First-principles data

low-density amorphous InGaZnO4 (5.53 g/cm³), O atom (bonded to 1 In and 3 Ga; 2.78 Å from the defect) at an O vacancy with one H 2.7 Å away (charge -1; as H on metal; the missing O was bonded to 1 Ga and 2 Zn; the metals nearest to the vacant site are Ga at 1.4 Å, Zn at 1.8 Å, Ga at 2.9 Å, Zn at 3.4 Å and Ga at 3.7 Å)
functional: HSE06 on r2SCAN geometries
remark: such values missed their lab check; a learned potential made the glass; metals trap two of the electrons, and in HSE06 such forms are almost never as stable as charge +1
electric quadrupole coupling constant C_Q of the O-17 nucleus: 2.72 MHz

a-HfO2 with F coverage of 6.7 nm⁻², C atom (bonded to H, 2 C and Ru; one of 7 alike) of intact adsorbed Ru(EtCp)2, coverage 0.84 × 10¹⁴ cm⁻²
functional: HSE06 ΔSCF on r2SCAN+rVV10 geometries
remark: not checked against measurements; one small patch, and a learned potential made the glass; the surface is metastable, as it has a lower form
core-level C 1s binding-energy shift (relative to C bonded to H, 2 C and Ru in gaseous Ru(EtCp)2, a mean over 7 such atoms): 0.24 eV

Mg at the Σ7 (111) twist grain boundary in fcc Cu, one solute atom per 1.16 nm²
functional: RPBE
remark: only its sign in r2SCAN was checked against measurements
Rice-Wang change in work of separation per solute atom, solute at its most stable site on either fracture surface (negative if embrittling): -0.19 eV

silicon diffusion along the Σ=5 (001) twist boundary of face-centred cubic Rh
functional: RPBE
remark: the same calculation in r2SCAN missed its lab check
E_segr vs the solute in its ground-state site in bulk Rh (<0 = bound): -0.54 eV

cubic gallium antimonide, Cu_{Ga} center, charge -2, defect conc. 1E20 cm-3, w/o free-carrier scattering
functional: r2SCAN + T-matrix and Boltzmann transport
remark: this method missed its lab check on dopants that give free carriers; the defect's scattering is probably a little low
relative decrease in lattice thermal conductivity κ_L at 300 K: 17 %
added lattice thermal resistivity Δ(1/κ_L) at 300 K: 5.6 m K/kW

clean (100) surface of germanium with p(2×2) ordering of buckled dimers, C atom (in C5H5; bonded to H and 2 C; C-C 1.41 to 1.45 Å; one of 2 alike) of the adsorbed product of the step MgCp2 → Mg(C5H5)* + C5H5*, coverage 0.78 × 10¹⁴ cm⁻²
functional: HSE06 ΔSCF on r2SCAN+rVV10 geometries
remark: its lab check passed, but had no case like this; the product may have lower forms
C 1s BE (vs. E_vac of the adsorbate-free surface, one-point calibration to experiment): 289.39 eV

tin interstitial in amorphous La2O3, charge +3, Fermi level at the gap centre, ⟨lowest-energy site⟩ averaged over the simulation cells
functional: DD-PBE0 on r2SCAN geometries
remark: not checked against measurements; a learned potential made the glass; the glass settled further in some cells; this method may prefer other sites
formation energy with μ_Sn set to the energy of an isolated Sn atom: -2.80 eV

an antiparallel bilayer of CdCl2 on HfSe2 midway between AbC AcB and AbC BaC stacking, sites lettered from the bottom, anions in capitals, strained to a common lattice
functional: rev-vdW-DF2
remark: not checked against measurements; sensitive to the choice of valence shells
ΔE vs. AbC AcB stacking: 16.30 meV per unit cell
perpendicular distance between facing atomic planes of neighbouring layers: 3.181 Å